Calculations on the (010) surface plane of LiAg3Pd2H4 in Amm2, orthorhombic (4.6 Å thick film) with r2SCAN yield a work function Φ of 4.51 eV.
With r2SCAN, we obtain for the (100) surface plane of ordered PbS0.8Se0.2 in C2/m, monoclinic (18.5 Å thick film) an average nearest-neighbor distance of 2.834 Å, a distance between the top and bottom atomic planes of the slab of 16.93 Å and a separation of the closest pair of atoms of 2.659 Å.
With HSE06@PBE, we obtain for a two-dimensional structure of ordered PtSe0.75S1.25 a calculated electronic band gap of 2.25 eV.
With PBE, we obtain for MgZr2TiBi2 in Immm an atomic volume of 23.1 Å³ per atom.
With r2SCAN+rVV10, we obtain for ordered Ta0.5Nb0.5C in R-3m, rhombohedral an electronic DOS in a window of about ±0.4 eV centered on the Fermi energy of 0.319 states/eV per atom.
Calculations on the (010) surface plane of ordered In0.5Ga0.5N in Pmc21, orthorhombic (5.8 Å thick film) with PBE+D3 yield an electron affinity χ of 4.22 eV.
With rev-vdW-DF2, we obtain for a neutral Li interstitial in WMoSe2Te2 in P-6m2 (24-atom cell) a calculated largest gap near EF of 0.712 eV and a calculated E_gap (HOMO-LUMO) of 0.000 eV.
Calculations on the (110) surface plane of CuSn4 in Ccce, orthorhombic (8.5 Å thick film) with PBE yield a work function Φ of 4.04 eV.
Calculations on the (0001) surface plane of β-Sn3N4 (8.6 Å thick film) with r2SCAN+D3(BJ)+SOC (remark: doubtful: it includes the strain energy of another functional's geometry) yield a surface energy σ of 1.98 J m⁻².
With r2SCAN, we obtain for B_{C} (site 2 of 2) in Si2CGe in P3m1, trigonal (1-in-8 replacement) a substitutional energy of -1.05 eV.
Calculations on a sheet of TiSeTe in R3m (1 layer) with LDA (remark: doubtful) yield a valence band maximum below the vacuum level of 5.55 eV.
With PBEsol, we obtain for neutral Al_{Ga} (site 3 of 5) in Ga5AlAs6 in P3m1, trigonal (36 atoms per supercell, pure elements as reference) (remark: doubtful) an E_f of -0.25 eV.
With PBEsol, we obtain for neutral Va_{N} (next to 3 Mo and 3 W) in ordered W0.25Mo0.75N in P-3m1, trigonal (periodic cell with 32 atoms) an avg. 1NN radial relaxation around the defect (+ outward, − inward) of -0.014 Å and a largest host-atom relaxation distance of 0.063 Å.
With MS2, we obtain for the (110) surface plane of Cs2SiF6 in Fm-3m, cubic (6.3 Å thick film) (remark: doubtful: it includes the strain energy of another functional's geometry) a surface energy σ of 0.16 J m⁻².
With rev-vdW-DF2, we obtain for In substituting for Sn (8-fold site) in Sn2Ge2SeTe3 in Pm (1 in 8) a calculated E_gap (HOMO-LUMO) of 0.000 eV.
With LDA, we obtain for neutral Va_{Zn} in a sheet of ZnIn2S4 (28 atoms per supercell, pure elements as reference) an E_f of 4.16 eV.
Calculations on neutral Va_{P} (site 3 of 6) in InGa5P6 in P1, triclinic (24 atoms per supercell, pure elements as reference) with PBE yield an E_f of 2.91 eV.
With PBEsol, we obtain for a two-dimensional structure of VCr2S2Te4 a work function Φ of 4.73 eV.
Calculations on a two-dimensional structure of romarchite (SnO) (2-layer slab) with PBE+D3(BJ) yield an electron affinity χ of 3.52 eV. In experiments on SnO (P4/nmm), the electron affinity is 3.8 eV (printed film about 4 nm thick, UPS).
Calculations on the (101) surface of Th2Al in I4/mcm (11.2 Å film) with r2SCAN yield a surface energy σ of 1.30 J m⁻².
With PBEsol, we obtain for SnAlInGeO6 in R3 an electron effective mass m* of 0.99 m₀.
Calculations on the (010) surface plane of ScCu2InO4 in C2/m, monoclinic (8.1 Å thick film) with PBEsol yield a valence band maximum below the vacuum level of 4.43 eV.
Calculations on a neutral Mo-on-Ti antisite in TiMoNi4 in F-43m (24-atom cell, from the pure elements) with SCAN (remark: doubtful: it includes the strain energy of another functional's geometry) yield an E_f of 1.03 eV.
With PBE, we obtain for a (111) surface slab of NiCu2 (about 13 Å thick, with tantalum in place of the outermost copper) an electronic DOS in a window of about ±0.2 eV centered on the Fermi energy of 0.867 states/eV per atom, a spin polarization P close to the Fermi level of 14.96 % and a maximum local spin moment of 0.392 Bohr magnetons.
With PBEsol, we obtain for Sb_{Ti} in ordered inverse spinel Zn2TiO4 (1-in-4 replacement) (remark: doubtful: two programs disagree under PBEsol) a substitutional energy of 5.71 eV.
Calculations on the (010) surface plane of ordered Al0.5Ga0.5As in Cm, monoclinic (7.9 Å thick film) with MACE-MPA-0 (machine-learned potential) yield a surface energy σ of 0.55 J m⁻².
With SevenNet-0 (machine-learned potential), we obtain for the (10-10) surface of α-NiS in P63/mmc (11.9 Å film) a surface energy σ of 0.14 J m⁻².
Calculations on the (010) surface plane of YInB2N4 in Cm, monoclinic (7.2 Å thick film) with PBEsol (remark: doubtful: it includes the strain energy of another functional's geometry) yield a surface energy σ of 0.46 J m⁻².
Calculations on CsTlIBr2 in P4/mmm, tetragonal with LDA (remark: doubtful: the cell and its end members may not have kept one structure) yield a mixing enthalpy with respect to Pm-3m CsTlBr3 and Pm-3m CsTlI3 of 4.010 meV per atom.
Calculations on neutral Sc_{Y} (site 3 of 3) in Y3Sc2GaN6 in P3m1, trigonal (periodic cell with 36 atoms) with PBEsol yield an avg. 1NN radial relaxation around the defect (+ outward, − inward) of -0.070 Å and a largest host-atom relaxation distance of 0.082 Å.
Calculations on a neutral Se vacancy in WNbS2Se2 in P-6m2 (24-atom cell) with GFN1-xTB (tight binding) yield an electronic DOS in a window of about ±0.4 eV centered on the Fermi energy of 0.475 states/eV per atom.
With PBEsol, we obtain for YCd4SbS2O2 in P4/mmm, tetragonal (remark: doubtful: it includes the strain energy of another functional's geometry) a mixing enthalpy with respect to P4/mmm YCd4SbO4 and P4/mmm YCd4SbS4 of 127.1 meV per atom.